Crystal, Symmetry, System, Theory, Remark, Specific surface energy [J/m^2]
(10-10)-oriented Sr2Ni3 surface, "P-3m1, No. 164", 3.5 Å thick, HSE06, doubtful: it includes the strain energy of another functional's geometry, 0.8
TiPdIn, P-62m, "(10-10) surface, 4.4 Å film", vdW-DF, doubtful: it includes the strain energy of another functional's geometry, 1.0
(10-10)-oriented Mn2Co3Ge surface, "P-3m1, No. 164", 3.5 Å thick, PET-OMat-S (machine-learned potential), -, 2.3
(100)-oriented PdCu8 surface, "I4/mmm, No. 139", 15.3 Å thick, r2SCAN, -, 1.8